Calculated properties

MoRe3S4Te4 (R3m), neutral S vacancy (next to 1 Mo and 2 Re), 24-atom cell, from the pure elements | PET-MAD-S 1.6 (machine-learned potential) | formation energy: 3.4 eV